DFT results

formula  space group  theory  mode-averaged phonon linewidth normalized by frequency at 300 K with the HSE06 hybrid functional [%]
cubic Ni₂GeO₄  Fd-3m  Boltzmann equation in the hybrid HSE06  1.1
two-layer pseudowollastonite (CaSiO3)  C2/c  Boltzmann equation in the hybrid HSE06  11.1